güggenite (MgCu2O3) was studied in DFT-LDA, where its density of states within about 0.4 eV of the Fermi energy equals 0.353 states/eV per atom.
Within DFT (r2SCAN), Co2HfCSi [Cmcm] is found to have a density of states within about 0.4 eV of the Fermi energy of 0.692 states/eV per atom.
A15 V3Sn [Pm-3n] was studied in optPBE-vdW, where its density of states within about 0.4 eV of the Fermi energy equals 1.424 states/eV per atom.
Li3Ge [Immm] was studied in DFT (PBEsol), where its density of states within about 0.4 eV of the Fermi energy equals 0.328 states/eV per atom.
AgCuAu2Sn2 [C2/m] was studied in rev-vdW-DF2, where its density of states within about 0.4 eV of the Fermi energy equals 0.311 states/eV per atom.
A neutral Co-on-Cr antisite in CrFeCo2 [P4/mmm] (supercell of 32 atoms) was studied in DFT (r2SCAN) (remark: doubtful: the run may have ended in a false, metastable or unconverged electronic or spin state), where its density of states within about 0.4 eV of the Fermi energy equals 1.070 states/eV per atom, its spin polarization P close to the Fermi level equals -19.91 %, its total magnetic moment per cell equals 45.12 μB and its maximum site-projected spin moment equals 3.111 μB.
Within HISS, Hf2PdAu3 [P4mm] is found to have a density of states within about 0.4 eV of the Fermi energy of 0.170 states/eV per atom.
Within DFT (r2SCAN), AgCu4Zn8 [C2/m] is found to have a density of states within about 0.4 eV of the Fermi energy of 0.197 states/eV per atom.
Cu substituting for Ag (6-fold site) in Ag5Se4 [I4/m] (1 in 15) was studied in optPBE-vdW, where its density of states within about 0.4 eV of the Fermi energy equals 0.479 states/eV per atom.
Within DFT (PBEsol), La6In2NF [Fm-3m] is found to have a density of states within about 0.4 eV of the Fermi energy of 0.717 states/eV per atom.
Within HSE12, a neutral Rh vacancy (9-fold site) in Y3Rh4In7 [P-1] (28-atom cell) is found to have a density of states within about 0.4 eV of the Fermi energy of 0.380 states/eV per atom.
RuIr2Co [I-4m2] was studied in DFT (PBEsol), where its density of states within about 0.4 eV of the Fermi energy equals 1.234 states/eV per atom, its isotropic shear modulus μ (Hill approximation) equals 211.1 GPa, its E_Hill equals 527.5 GPa, its C11 equals 552.4 GPa, its C12 equals 253.9 GPa and its C13 equals 243.0 GPa.
Y2Rh3Sn5 [P21] was studied in DFT (PBEsol), where its density of states within about 0.4 eV of the Fermi energy equals 0.427 states/eV per atom.
Within DFT-LDA, a neutral Ge vacancy (5-fold site) in Ba2Pt4NiGe3 [P-4m2] (30-atom cell) is found to have a density of states within about 0.4 eV of the Fermi energy of 0.753 states/eV per atom.
Within N12, MnFeAl [P4/nmm] is found to have a density of states within about 0.4 eV of the Fermi energy of 1.068 states/eV per atom, a spin polarization P close to the Fermi level of 23.31 % and a maximum site-projected spin moment of 1.714 μB.
NbRu3Si2 [P4/mmm] was studied in hybrid DFT (HSE06) (remark: doubtful), where its density of states within about 0.4 eV of the Fermi energy equals 0.378 states/eV per atom.
Ti substituting for W (next to 12 V and 2 W) in V13W3 [Amm2] (1 in 6) was studied in hybrid DFT (HSE06), where its density of states within about 0.4 eV of the Fermi energy equals 1.139 states/eV per atom.
Within DFT (PBEsol), Cl substituting for F (site 1 of 6) in PdAgF6 [P-1] (1 in 36) (remark: doubtful: the average over energy may be far from the value at the Fermi level itself, and can even change the other way) is found to have a density of states within about 0.4 eV of the Fermi energy of 0.587 states/eV per atom.
A neutral C interstitial in Ni7B3 [P63mc] (supercell of 40 atoms) was studied in optPBE-vdW, where its density of states within about 0.4 eV of the Fermi energy equals 0.525 states/eV per atom.
A Ga-on-As substitution in CaNi2SiAs [I4mm] (1 in every 5 substituted) was studied in hybrid DFT (HSE06), where its density of states within about 0.4 eV of the Fermi energy equals 0.382 states/eV per atom.
Within DFT (r2SCAN), Zr11TaCo2Ga4 [Amm2] is found to have a density of states within about 0.4 eV of the Fermi energy of 0.990 states/eV per atom.
Within rev-vdW-DF2, MoRh4 [C2/m] is found to have a density of states within about 0.4 eV of the Fermi energy of 1.130 states/eV per atom.
NbS [P-3m1] was studied in r2SCAN+rVV10, where its density of states within about 0.4 eV of the Fermi energy equals 0.599 states/eV per atom.
A neutral Zr interstitial in Zr2Zn3 [P4/mbm] (30-atom cell) was studied in DFT (r2SCAN), where its density of states within about 0.4 eV of the Fermi energy equals 0.610 states/eV per atom.
A neutral Al-on-Ni antisite (site 1 of 3) in Ru2CoNi3Al6 [P3m1] (36-atom cell) was studied in DFT (r2SCAN), where its density of states within about 0.4 eV of the Fermi energy equals 0.376 states/eV per atom.
Within hybrid DFT (HSE06), BaPtZn [P63/mmc] is found to have a density of states within about 0.4 eV of the Fermi energy of 0.358 states/eV per atom.
A neutral Au-on-Ga antisite in AuCu5Ga2 [I4/mmm] (supercell of 32 atoms) was studied in hybrid DFT (HSE06), where its density of states within about 0.4 eV of the Fermi energy equals 0.236 states/eV per atom.
A Cd-on-Zn substitution in SrIrZnO5 [C2/c] (1 in every 4 substituted) was studied in BEEF-vdW, where its density of states within about 0.4 eV of the Fermi energy equals 0.456 states/eV per atom, its spin polarization P close to the Fermi level equals -0.89 %, its total magnetic moment per cell equals 9.407 μB and its maximum site-projected spin moment equals 1.199 μB.
Within HISS, a neutral vacant Ge site (next to 3 Si and 1 Sn) in SnSi2Ge3 [P21] (supercell of 24 atoms) is found to have a density of states within about 0.4 eV of the Fermi energy of 0.136 states/eV per atom.
Within vdW-DF3-opt1, Zr2O [P312] is found to have a density of states within about 0.4 eV of the Fermi energy of 0.469 states/eV per atom.
Within r2SCAN+SOC, TaRu2 [I41/amd] is found to have a density of states within about 0.4 eV of the Fermi energy of 0.897 states/eV per atom.
Within OFR2, Al substituting for Ge (site 3 of 3) in SnGe3 [R-3m] (4.17% Al) is found to have a density of states within about 0.4 eV of the Fermi energy of 0.130 states/eV per atom.